Calculated properties

| formula | space group | case | functional | remark | result | expt. |
|---|---|---|---|---|---|---|
| zincblende AlSb | - | P$_\text{i}$ | r2SCAN+rVV10 | - | Bader charge of the P atom in charge state +1 -1.11 e; Bader charge of the P atom in charge state 0 -1.63 e; Bader charge of the P atom in charge state -1 -1.72 e | - |
| polar dissociation of an isolated Mo(C$_{6}$H$_{6}$)(CO) molecule to Mo(CO)⁻ and C$_{6}$H$_{6}$⁺ by electron impact | - | - | PBE0-D3(BJ)//ωB97X-D3(BJ) | not checked against measurements; the double hybrid and the other functionals disagree; a ground state's spin is unsure | thermochemical threshold at 0 K 10.86 eV | - |
| amorphous InGaZnO$_{4}$ (a-InGaZnO$_{4}$) | - | Ga atom (bonded to 4 O; 3.76 Å from the defect) at an O vacancy holding one H (charge +1; as H on metal; the missing O was bonded to 2 Ga and 1 Zn; nearest metals Ga at 1.9 Å, Zn at 2.4 Å, Ga at 2.9 Å, Ga at 3.0 Å and In at 3.5 Å) | LAK on r2SCAN geometries | such values missed their lab check; a learned potential made the glass | gallium-71 quadrupolar coupling C_Q 14.1 MHz | - |
| β-Si$_{3}$N$_{4}$ | #176 | Ti$_\text{Si}$, most stable configuration of each charge state | r2SCAN meta-GGA | not checked against measurements | relaxation volume (charge state -1, electron reservoir at the VBM) 9.7 Å^3; V$_{rel}$ (q = -1, E$_{F}$ = CBM) 7.4 Å^3 | - |
| one Li atom on free-standing pristine monolayer h-BN, at 6% biaxial tension | - | - | HSE06+rVV10 on r2SCAN+rVV10 geometries | the same calculation in r2SCAN+rVV10 missed its lab check | E$_{ads}$ at the most favorable site, referenced to the isolated atom, positive for binding 0.16 eV; E$_{TS}$ (through-sheet penetration, free atom = 0) 3.80 eV | - |
| single gas-phase pair of neutral Zn and Pd atoms | - | state: lowest found, energy reference: free atoms | scalar-relativistic PBE0 | not checked against measurements | pair potential V(r) at r = 0.3 Å 8659.0 eV; pair potential V(r) at r = 0.35 Å 5807.0 eV; pair potential V(r) at r = 0.4 Å 4030.4 eV; pair potential V(r) at r = 0.45 Å 2904.9 eV; pair potential V(r) at r = 0.5 Å 2102.0 eV; pair potential V(r) at r = 0.6 Å 1096.3 eV | - |
| conversion of H$_{2}$O$_{2}$ and GeHF(SiH$_{3}$)$_{2}$ to H$_{2}$O and GeF(OH)(SiH$_{3}$)$_{2}$ in an aqueous medium | - | undissociated solutes at 1 mol L⁻¹ in pure water, no explicit solvent molecules | LC-ωPBE-D3(BJ)/SMD//B3LYP-D4 | checked against only a few measurements | free energy of reaction ΔG$_{r}$ (T = 25 °C) -372.0 kJ mol⁻¹ | - |
| amorphous phase of In-Ga-Zn-O with 2:2:1 cation stoichiometry | - | Ga atom (bonded to 5 O at 1.86 to 2.06 Å) (the 2nd highest in coupling of 3 such), quenched structure 5, no defects | HSE06 on r2SCAN geometries | such values missed their lab check; a learned potential made the glass | gallium-71 quadrupolar coupling C_Q -12.9 MHz | - |
| SiOCH model surface of methylated a-SiO$_{2}$ (2.8 Si-CH$_{3}$/nm², 1.4 OH/nm²) | - | reaction O-H* + TiI4 → O-TiI3* + HI, simulation cell cross-section 1.45 nm² | r2SCAN+rVV10 | one patch of a glass that a learned potential made; the slab may have a lower form | Bader charge on the reacting O atom in the transition state -1.41 e; Bader charge on the reacting H atom in the transition state 0.36 e; Bader charge on the reacting Ti atom in the transition state 1.82 e; Bader charge on the reacting I atom in the transition state -0.39 e | - |
| cyclo[CCHCHCHCH](ads) → CHCHCHCCH(ads) on the Al-terminated (100) surface of RuAl | - | - | harmonic transition-state theory on RPBE//rev-vdW-DF2 | - | log₁₀ of the forward rate constant k$_{f}$ (s⁻¹) at 200 °C -6.5; log₁₀ of the forward rate constant k$_{f}$ (s⁻¹) at 300 °C -3.1; log₁₀ of the forward rate constant k$_{f}$ (s⁻¹) at 400 °C -0.7; lg(k$_{rev}$/s⁻¹) at 300 °C 5.2 | - |
| Cu adsorbed on free-standing monolayer 1T-PtSe$_{2}$ | - | - | r2SCAN+rVV10 + SOC | such values missed their lab check | transition level ε(+1/0) measured from the VBM 0.56 eV; transition level ε(+1/0) measured down from the CBM 0.84 eV; position of the +1/0 defect transition level relative to E$_{vac}$ -5.20 eV; transition level ε(0/−1) measured from the VBM 1.16 eV; transition level ε(0/−1) measured down from the CBM 0.23 eV; position of the 0/-1 defect transition level relative to E$_{vac}$ -4.59 eV | - |
| Al (221) | #225 | off-cut from (111), not reconstructed | r2SCAN+rVV10 on rescaled PBEsol geometries | not checked against measurements | γ$_{surf}$ 1.24 J/m^2 | Al (fcc, Fm-3m): mean surface energy = 1.169 J/m² (polycrystal, ultrasonic measurement) |
| an isolated pair of neutral O and Pb atoms | - | lowest electronic state found, spin-unrestricted | scalar-relativistic r2SCAN | - | net unpaired electron count at an internuclear distance of 1.8 Å 0.00 | - |
| polar orthorhombic (Pca21) HfO2 | - | stress-free | HSE06 on r2SCAN+rVV10 geometries | - | computed E$_{gap}$ 6.14 eV | - |
| clean Mo(110) surface | - | N,N-dimethylaniline adsorbed, simulation cell cross-section 1.12 nm² | r2SCAN+rVV10 | - | d$_{min}$(C_molecule–Mo_surface) 2.20 Å; d$_{min}$(N_molecule–Mo_surface) 2.35 Å; largest adsorption-induced C–C bond stretch in the molecule 6 %; Bader net charge of the adsorbate -1.02 e | - |
| Ge | #194 | extrinsic stacking fault on (0001) | LDA on r2SCAN geometries | not checked against measurements | planar fault energy -118 mJ/m² | - |